Computed values

[r2SCAN meta-GGA] aluminum nitride (AlN) (space group P63mc, hexagonal), Y on Al's site at the threading screw (c-type) dislocation, b = [0001], line direction [0001], lowest-energy core found, one defect every 10.0 Å along the line: Y nearest-neighbour distance at the dislocation core (q = 0) = 2.34 Å, Löwdin charge on Y at the dislocation core in charge state 0 = 1.22 e, distance r from the core center, most stable site, charge state 0 = 1.8 Å, excess Voronoi volume, in the undecorated dislocation core, of the lowest-energy site for defect charge 0 = 18.8 %